Simulation summary

crystal	space group	method	formation energy [eV/atom]
cubic Sc₆Ga₂N	#225	r2SCAN meta-GGA	-0.8